Simulation summary

Formula	Symmetry	Case	Functional	Result
orthorhombic In3Ag5	Amm2	-	HSE03	DOS near EF (about ±0.4 eV) 0.260 states/eV per atom; mixing energy relative to Ag and In in the P63/mmc structure -54.97 meV/atom
1T-HfSe2	-	gallium replacing hafnium (Ga_{Hf}), Ga doping level: 11.1%	DFT (LDA)	computed E_LUMO − E_HOMO 0.000 eV
monoclinic Ca2Fe2Ge2N	C2/m	(010) facet, thickness t = 5.9 Å	SevenNet-l3i5 (machine-learned potential)	E_surf 1.1 J m⁻²
trigonal Na2ThP2	P-3m1	(11-20) facet, thickness t = 10.9 Å	DFT-PBEsol	electron affinity (EA) 2.8 eV